| Formula | Symmetry | Case | measured | Theory | Result |
|---|---|---|---|---|---|
| Ag2Sn | P-62m | Zn-for-Ag substitution (13-fold site), 1 out of 18 | - | r2SCAN | lattice constant a 8.117 Å; lattice constant c 3.162 Å; mean distance from the doped site to its 13 nearest neighbours 3.128 Å; change in volume per atom 0.327 % |
| KMgSbCl6 | P312 | - | - | HSE06 | lattice constant a 6.748 Å; lattice constant c 6.945 Å |
| YDS (Y2Si2O7) | P21/m | Ge-for-Si substitution (site 1 of 2), 1 out of 8 | - | HSE06 | lattice constant a 5.068 Å; lattice constant b 8.080 Å; lattice constant c 7.375 Å; mean distance from the doped site to its 4 nearest neighbours 1.740 Å; change in volume per atom 0.904 % |
| Cu2Al3 | P-3m1 | Ta-for-Cu substitution, 1 out of 18 | - | r2SCAN | lattice constant a 4.144 Å; lattice constant c 5.023 Å; mean distance from the doped site to its 11 nearest neighbours 2.658 Å; change in volume per atom 2.723 % |
| IrCoNiAl3 | P3m1 | Ru-for-Ni substitution, 1 out of 6 | - | PBEsol | lattice constant a 4.113 Å; lattice constant c 5.053 Å; mean distance from the doped site to its 14 nearest neighbours 2.703 Å; change in volume per atom 0.625 % |
| La3CuSiSe7 | P63 | Br-for-Se substitution (site 2 of 3), 1 out of 14 | - | r2SCAN | lattice constant a 10.78 Å; lattice constant c 6.122 Å; mean distance from the doped site to its nearest neighbour 2.491 Å; change in volume per atom 0.388 % |
| Fe9Ge | C2/m | - | Fe0.9Ge0.1 (α solid solution, Im-3m): density = 7.97 g/cm³ (heat treated at 1000 C) | r2SCAN | lattice constant a 12.20 Å; lattice constant b 4.039 Å; lattice constant c 4.972 Å; density 8.110 g/cm³; mean distance to the nearest neighbour 2.465 Å; β of the conventional cell 105.9 ° |
| Ru5Rh7 | P2/m | - | - | r2SCAN | lattice constant a 5.360 Å; lattice constant b 3.787 Å; lattice constant c 8.489 Å |
| La3RhAg2In3 | P-62m | - | - | r2SCAN | lattice constant a 7.627 Å; lattice constant c 4.487 Å; density 7.933 g/cm³; mean distance to the nearest neighbour 2.955 Å; shortest distance between two atoms 2.872 Å |
| CoNiGeSi | Pmm2 | - | - | PBEsol | lattice constant a 2.970 Å; lattice constant b 3.347 Å; lattice constant c 4.760 Å; density 7.664 g/cm³; mean distance to the nearest neighbour 2.355 Å; shortest distance between two atoms 2.332 Å |
| BaSr4Zn | P4/mmm | Ga-for-Zn substitution, 1 out of 4 | - | r2SCAN | lattice constant a 4.059 Å; lattice constant c 17.52 Å; mean distance from the doped site to its 8 nearest neighbours 3.391 Å; change in volume per atom 0.036 % |
| CaPt2O4 | P42/mmc | - | - | r2SCAN | lattice constant a 5.706 Å; lattice constant c 5.670 Å |
| Ca2PdZn4Si3 | P-4m2 | Ga substituting for Zn (site 3 of 3), 1 in 12 | - | r2SCAN | lattice constant a 4.081 Å; lattice constant c 10.67 Å; mean distance from the doped site to its 5 nearest neighbours 2.509 Å; change in volume per atom 0.252 % |
| Cs2SnCl2I2 | I4/mmm | - | a = 5.59, b = 5.59, c = 18.898 Å (single crystal, 293 K, single-crystal X-ray diffraction) | HSE06 | lattice constant a 5.641 Å; lattice constant c 19.31 Å; density 3.834 g/cm³; mean distance to the nearest neighbour 3.200 Å; shortest distance between two atoms 2.820 Å |
| MgCdZn4Te6 | P3m1 | Ag substituting for Zn (site 4 of 4), 1 in 12 | - | r2SCAN | lattice constant a 4.416 Å; lattice constant c 21.74 Å; mean distance from the doped site to its 4 nearest neighbours 2.767 Å; change in volume per atom 0.366 % |
| WTiIr2O8 | Cmm2 | - | - | r2SCAN | lattice constant a 6.632 Å; lattice constant b 6.720 Å; lattice constant c 5.915 Å |
| Sc3S4 | P-1 | Te-for-S substitution (5-fold site), 1 out of 16 | - | r2SCAN | lattice constant a 3.721 Å; lattice constant b 6.479 Å; lattice constant c 6.430 Å; mean distance from the doped site to its 5 nearest neighbours 2.842 Å; change in volume per atom 2.883 % |
| Cu2ZnSnO4 | C2/m | - | - | r2SCAN | lattice constant a 11.71 Å; lattice constant b 3.158 Å; lattice constant c 5.458 Å |
| full-Heusler MnRu2Sb | - | Cr-for-Mn substitution, 1 out of 8 | - | PBEsol | lattice constant a 6.162 Å; mean distance from the doped site to its 8 nearest neighbours 2.640 Å; change in volume per atom 0.061 % |
| Rh5CuAl4 | P4/mmm | - | - | r2SCAN | lattice constant a 2.971 Å; lattice constant c 14.84 Å |
| In8P4As3Sb | Cm | Cd-for-In substitution (site 7 of 8), 1 out of 16 | - | r2SCAN | lattice constant a 28.25 Å; lattice constant b 4.243 Å; lattice constant c 7.445 Å; mean distance from the doped site to its 4 nearest neighbours 2.631 Å; change in volume per atom -0.332 % |
| LaGaBi2 | P6/mmm | Sb-for-Bi substitution (next to 4 Bi and 4 La), 1 out of 24 | - | r2SCAN | lattice constant a 13.68 Å; lattice constant c 4.388 Å; mean distance from the doped site to its 8 nearest neighbours 3.331 Å; change in volume per atom -0.292 % |
| Ca2La2Ru | P4/mmm | - | - | r2SCAN | lattice constant a 5.459 Å; lattice constant c 5.996 Å |
| phenacite-type trigermanium tetranitride | - | Re-for-Ge substitution, 1 out of 18 | - | HSE06 | lattice constant a 8.013 Å; lattice constant c 3.099 Å; mean distance from the doped site to its 4 nearest neighbours 1.945 Å; change in volume per atom 0.751 % |